HSE06 with spin-orbit coupling run on Bi2In2Se5Te (R3m) finished: HSE06 single-axis weight of the spin polarisation at the bottom of the conduction band = 50 %, CBM spin splitting (HSE06) = 183 meV, HSE06 band gap including spin-orbit coupling = 0.26 eV, single-axis spin fraction at the valence band edge in HSE06 = 50 %, HSE06 spin-splitting energy ΔE at the VBM = 202 meV, α_R (CBM, HSE06) = 1.88 eV Å